PtPdGe2 (space group Pmc21) by DFT-r2SCAN -> states at the Fermi level per eV per atom of its element (Pd 4d) 0.17, states at the Fermi level per eV per atom of its element (Pt 5d) 0.22, states at the Fermi level per eV per atom of its element (Ge 4s) 0.079, states at the Fermi level per eV per atom of its element (Ge 4p) 0.21
Zn2Au2AgMg (space group P-3m1) by DFT-r2SCAN -> colour CIELAB (L*) 93, colour CIELAB (a*) 0.00, colour CIELAB (b*) 8, colour CIELAB (C*) 8
K3Rb2F5 (space group C2/m) by DFT-r2SCAN -> distance to the next valence band 0.01 eV
CoFe2Mn (space group I4/mmm) by DFT-r2SCAN (remark: metallic, and in good metals electrons carry most of the heat) -> bulk over shear modulus 1.76, longitudinal sound speed 5.77 km/s, transverse sound speed 3.28 km/s, mean sound speed 3.65 km/s, Debye temperature 478 K, minimum lattice thermal conductivity 1.3 W/(m K)
Pt4Rh4Cr (space group I4/mmm) by DFT-r2SCAN -> interband ε2 (3 eV) 18, interband ε2 (5 eV) 4.6
SrCu2Te2O6Cl2 (space group P21) by r2SCAN+U -> sizes of spin moments (with spin-orbit coupling, Cu) 0.69 μB
MnYSrSe4 (space group P21/m) by r2SCAN+rVV10 -> gap slope with pressure -20.9 meV/GPa, calculated gap slope with log volume 0.99 eV, calculated least direct gap slope with log volume 1.03 eV, log moment slope with log volume 0.15, hydrostatic bulk modulus 47.2 GPa
OsRb2Br6 (space group I4/mmm) by r2SCAN+rVV10 -> mean Bader basin volume (Rb) 27.7 Å³, mean Bader basin volume (Os) 15.4 Å³, mean Bader basin volume (Br) 34.4 Å³